the gas-phase abstraction Cu(Me-amd) + Cl → Cu(CH3NC(CH2)NCH3) + HCl, Me-amd: N,N'-dimethylacetamidinate | ωB97X-D3(BJ) | Hirshfeld atomic charge of copper in product 1 0.38 e | r_Cl–H (new bond in product 2) 1.28 Å | BO_Mayer(Cl–H) of the new bond in product 2 0.99 | Hirshfeld charge on Cl in the second product -0.13 e
gas-phase reaction Cu(iPr-amd) + NH<sub>2</sub> → Cu(CH<sub>3</sub>CH(CH<sub>3</sub>)NC(CH<sub>3</sub>)NC(CH<sub>3</sub>)CH<sub>3</sub>) + NH<sub>3</sub>, iPr-amd: N,N'-diisopropylacetamidinate | ωB97X-D3(BJ) | Hirshfeld atomic charge of copper in product 1 0.34 e | r_N–H (new bond in product 2) 1.01 Å | BO_Mayer(N–H) of the new bond in product 2 1.00 | Hirshfeld charge on N in the second product -0.33 e